Calculated properties

oxygen vacancy after H addition in the near-interface region of Al2O3 (amorphous) on In2O3(001) (bixbyite), 7.3 Å into the bixbyite In2O3 from interface 1 / HISS (remark: one site in one model; a metastable level in HSE06; the passivant doesn't stay bonded at the defect; the same calculation in HSE06 missed its lab check) / transition level above valence band of bixbyite In2O3 (+2/+1) 2.03 eV